DFT results

Sr₂SnFeO₆ in Fm3̄m by DFT (PBEsol) -> energy of formation -2.15 eV/atom